First-principles data

| Compound | Symmetry | Theory | Result |
|---|---|---|---|
| hexagonal Y3WO6(BO3) | P63, #173 | r²SCAN | distance to the next valence band 0.00 eV |
| 9M-barium iridium trioxide | - | r²SCAN | mean Bader basin volume (Ba) 22.1 Å³; mean Bader basin volume (Ir) 11.8 Å³; mean Bader basin volume (O) 12.1 Å³ |
| tetragonal Ba2NiBiN | P4/mmm, #123 | r2SCAN+rVV10 | mean Bader charge (Ba) 1.25 e; mean Bader charge (Ni) 0.15 e; mean Bader charge (Bi) -1.28 e; mean Bader charge (N) -1.38 e |
| monoclinic Sc2MgAg6 | C2/m, #12 | r²SCAN | states at the Fermi level per eV per atom of its element (Sc 3d) 1.10; states at the Fermi level per eV per atom of its element (Ag 4d) 0.041 |
| GaNb3(PO4)6 | R3 | r²SCAN | bulk over shear modulus 1.59; longitudinal sound speed 6.26 km/s; transverse sound speed 3.66 km/s; mean sound speed 4.06 km/s; Debye temperature 502 K; minimum lattice thermal conductivity 1.3 W/(m K) |
| orthorhombic Rb2NaGaBi2 | Ibam, #72 | r2SCAN with spin–orbit coupling | valence spin splitting 0.00 meV; valence spin splitting coefficient α 0.00 eV Å; conduction spin splitting 0.00 meV; conduction spin splitting coefficient α 0.00 eV Å |
| trigonal CsTmMnCl6 | P312, #149 | r2SCAN+U+rVV10 | effective density of valence states at 300 K 7.9e+20 per cm³; distance to the next valence band of its spin 0.00 eV; distance to the valence top of the other spin 1.05 eV |
| hexagonal Ti3SiN2 | P63/mmc, #194 | r²SCAN | absorption of a small sphere in water (400 to 700 nm) 19 μm²/μm³; absorption of a small sphere in water (700 to 1350 nm) 2.7 μm²/μm³ |
| orthorhombic Y4IrSe3 | Cmmm, #65 | r²SCAN | volume 24.6 Å³ per atom |
| monoclinic RbNdSiSe4 | P21/m, #11 | r2SCAN+rVV10 | formation energy -1.46 eV per atom |
| orthorhombic V3SiN | Cmcm, #63 | r²SCAN | reflectance (450 nm) 52 %; reflectance (550 nm) 59 %; reflectance (633 nm) 64 %; reflectance (650 nm) 64 % |
| orthorhombic Sc2Ni3 | Cmce, #64 | r²SCAN | shear modulus 36.6 GPa; Young's modulus 100 GPa; Poisson ratio 0.37; density 5.91 g/cm³; hydrostatic bulk modulus 129 GPa; universal anisotropy index 1.0 |
| In4Sb3P | Pmm2 | r2SCAN+rVV10 | reflectance (450 nm) 38 %; reflectance (550 nm) 40 %; reflectance (633 nm) 42 %; reflectance (650 nm) 42 % |
| Sr4Mg | I4/mmm | r²SCAN | net magnetic moment 0.08 μB per atom |
| orthorhombic Yb3Sn5 | Cmcm, #63 | r²SCAN | calculated band gap 0.00 eV |
| Ra4AsBr4 | C2/m | r2SCAN+rVV10 | volume 44.1 Å³ per atom |